| crystal | symmetry | method | remark | result |
|---|---|---|---|---|
| NdAu2Sn | No. 194 | r²SCAN | - | formation energy -0.76 eV/atom |
| Ta$_{2}$Ni$_{3}$Ru$_{3}$ | Pmmm | r²SCAN | the magnetic order is undecided | largest atomic moment 0.16 μB; magnetisation 0.05 T; size of the spin polarisation at Fermi level 0.00 %; lead of parallel spins over the best other order 1 meV per magnetic atom |